Calculated properties

[r2SCAN] ScTaRuRh in F4̄3m, No. 216: absorption of a small sphere in water (400 to 700 nm) = 12 μm²/μm³, absorption of a small sphere in water (700 to 1350 nm) = 6.4 μm²/μm³